{"compound": "scheelite-type calcium molybdate", "space_group": "I41/a", "measured": "C33 = 126.5 GPa (single crystal), C44 = 36.9 GPa (single crystal, 293 K), C66 = 46.1 GPa (single crystal, 293 K)", "method": "PBEsol", "elastic modulus C33 [GPa]": 126, "elastic modulus C44 [GPa]": 33.1, "elastic modulus C66 [GPa]": 40.5}
{"compound": "nickel orthovanadate (Ni3V2O8)", "space_group": "Cmce", "method": "r²SCANh", "elastic modulus C33 [GPa]": 249, "elastic modulus C44 [GPa]": 67.5, "elastic modulus C66 [GPa]": 72.3}
{"compound": "chalcopyrite copper indium diselenide", "space_group": "I-42d", "method": "RPBE", "elastic modulus C33 [GPa]": 63.6, "elastic modulus C44 [GPa]": 29.1, "elastic modulus C66 [GPa]": 29.0}
{"compound": "hexagonal lanthanum oxide", "space_group": "P-3m1", "method": "BEEF-vdW", "elastic modulus C33 [GPa]": 126, "elastic modulus C44 [GPa]": 56.0, "elastic modulus C66 [GPa]": 38.8}